Computed values

Formula; Space group; System; Method; D(E) averaged from about 0.4 eV below to about 0.4 eV above E_F [states/eV per atom]
Ag9InGaBi; P3; neutral Ag vacancy (next to 8 Ag, 1 Bi, 1 Ga and 2 In), 36-atom cell; LDA; 0.323